Crystal; System; Method; Remark; XPS chemical shift ΔEb of the In 3d level relative to its mean in the defect-free film [eV]
amorphous form of InGaZnO4; "In atom (with a share of the trapped electrons; neighbours O at 2.21, 2.22, 2.22 and 2.25 Å; H at 1.97 Å; nearest metal In at 2.87 Å; 1.97 Å from the defect) at an O vacancy holding one H (charge -1; as H on metal; the missing O was bonded to 2 In and 1 Zn; nearest metals In at 2.0 Å, In at 2.1 Å, Zn at 2.4 Å, Ga at 2.8 Å and Ga at 2.9 Å)"; r²SCAN ΔSCF; "not checked against measurements; a learned potential made the glass; metals trap two of the electrons, and in HSE06 such forms are almost never as stable as charge +1; without the cell's charged background, about 0.2 eV higher per unit of positive charge"; -0.24